First-principles data

Formula	Space group	Case	Method	Remark	Result
MgO	Fm-3m	Al on Mg's site next to a vacancy of O	DFT-HSE06	-	total magnetization for charge state q = +3 0 μB; total magnetization for charge state q = +2 1 μB; total magnetization for charge state q = +1 0 μB
LaVₓRh₁₋ₓO₃ (x = 0.75)	P2₁/c	chemically disordered alloy	r²SCAN+U	-	volume per atom 12.2 Å^3/atom
(101)-oriented LaScGe surface	I4/mmm	half a plane of Sc termination above La	DFT-r2SCAN	-	surface energy γ 1.26 J/m²
AgIr(SO4)2	C2/m	Ir vacancy	r²SCAN with HSE06 band edges	further charges may be stable	unpaired electron number in the q = -2 state 1; unpaired electron number in the q = -3 state 0.00
(001)-oriented CuAuF₄ surface	P-1	Au termination above F, from the bulk band edges	DFT-r2SCAN	-	E_vac − E_VBM 7.34 eV
LiHo₃Ge₂O₈F₂	C2/c	sulfur incorporated on the fluorine sublattice (S(F))	r²SCAN with HSE06 band edges	further charges may be stable	PL band width W(300 K) for electron capture by the 0 state 0.68 eV
(011)-oriented SrV₃O₇ surface	Pmmn	2 O termination above Sr	r²SCAN+U	-	occupied surface-state level above the bulk VBM 0.33 eV; surface LUMO depth below the bulk conduction band minimum 0.34 eV; azimuthally averaged tensile surface stress 1.1 N/m
(001)-oriented Sc₂Te surface	Pnma	Te (out of ScTe) termination above Sc (out of ScTe), Sc, Sc, Sc, Te, Sc, Te, 2 Sc, Te, Sc, Te, Sc, Sc, Sc, ScTe, ScTe and Sc	DFT-r2SCAN	-	surface energy γ 1.05 J/m²
IGZO (InGaZnO₄)	P2/m	fluorine-aluminum pair (Fᵢ–Al(Zn)), ordered alloy	DFT-HSE06	-	total magnetization for charge state q = 0 0 μB
Ga₅P₃Se₃	Pmm2	gallium vacancy (V(Ga)), site 1a: 0 0 0	r²SCAN with HSE06 band edges	further charges may be stable	E(+/3−) - E_VBM 0.36 eV; E_CBM - E(+/3−) 1.23 eV
beta-SbO2	C2/c	N on O's site, site 8f at 0.09 0.09 0.97, in the growth that favours it most	r²SCAN with HSE06 band edges	-	formation energy at the VBM for charge state +1 3.13 eV; formation energy at the VBM for charge state 0 3.44 eV; formation energy at the VBM for charge state -1 4.65 eV
(01-12)-oriented NASICON-type CuTi₂(PO₄)₃ surface	-	half a plane of Cu termination above O, from the bulk band edges	DFT-r2SCAN	-	E_vac − E_VBM 6.05 eV
(010)-oriented gamma-Mo₄O₁₁ surface	Pnma	half a plane of O termination above Mo₄O₄	DFT-r2SCAN	-	azimuthally averaged tensile surface stress 0.0 N/m
(001)-oriented Be₂SnGeP₄ surface	I-4	half a plane of BeSn termination above 2 P, from the bulk band edges	DFT-HSE06	-	E_vac − E_CBM 3.16 eV
Ca₄SiN₄	P2₁/c	calcium vacancy (V(Ca)), site 4e, (x, y, z) = (0.35, 0.65, 0.23), μ limit with the lowest defect E_form	r²SCAN with HSE06 band edges	-	ΔH_f (E_F = E_VBM + E_g/2) 3.28 eV
(201)-oriented Sr₃GaP₃ surface	Cmce	Sr termination above P, Sr, P, Ga, Sr, P and Sr, from the bulk band edges	r²SCAN+rVV10	-	E_vac − E_VBM 3.36 eV